| Crystal | Symmetry | System | Method | Remark | Work function Φ [eV] |
|---|---|---|---|---|---|
| Mn<sub>2</sub>B | Fddd | (010) slab, 5.3 Å thick film | r²SCAN+rVV10 | doubtful | 4.0 |